First-principles data

samarium-doped tetragonal Hf0.5Zr0.5O2 (space group P42/nmc) with Sm on 18.8% of its cation sites and compensating vacancies on 4.69% of its O sites, zero stress, one Hf13Zr13Sm6O61 special quasirandom structure (SQS) by DFT-HSE06 (remark: the same calculation in r2SCAN+rVV10 missed its lab check; the tetragonal cell is distorted, and is tetragonal only on average; nearer to cubic than to tetragonal) => ⟨ε^S⟩, static relative permittivity 30.9, smallest principal value of ε_r^S (static) 26.5, intermediate principal static dielectric constant (strain-clamped) 31.6, largest principal static ε_r at constant strain 34.6